Calculated properties

Calculations on a Sb atom (in C4H9O2Sb; bonded to 2 O, and to O of the surface) of the adsorbed product of the step O-Sb(OEt)2* + H → O-Sb(OEt)(OCHMe)* + H2 (earlier: Sb(OEt)3 binds at O-H and loses OEt as EtOH) on low-cristobalite SiO2 (101) facet terminated by single silanols at 4.9/nm² (areal coverage of 0.61 per square nanometer) with r2SCAN ΔSCF on r2SCAN+rVV10 geometries (remark: its lab check passed, but had no case like this; its calibration, in a metal, may not carry over; the product may have lower forms; less sure, as electrons probably drifted into a level that the hole pulls down) yield an E_B(Sb 3d5/2) (adsorbate-free surface E_vac = 0, calibrated to one experimental line) of 536.05 eV.